Calculated properties

formula	space group	case	theory	result	measured
Al2 N1 P1	Cm	-	sX-LDA	calculated smallest direct gap 0.577 eV	-
hexagonal diamond Sn	P63/mmc	-	r²SCAN	theoretical density 5.578 g/cc; mean nearest-neighbour distance 2.839 angstrom; unit-cell edge length a 4.628 angstrom; unit-cell parameter c 7.623 angstrom; average distance from the Sn site to its 4 nearest neighbors 2.842 angstrom	Sn (A5, I41/amd): density = 7.3 g/cm³ (298 K)
Al2 N5 Sc3	R-3m	+1% biaxial strain parallel to (0001)	HSE	calculated band-gap energy 1.56 eV	-
LiBaAs	P63/mmc	-	PET-OMat-S (machine-learned potential)	bulk elastic modulus 36 GPa	-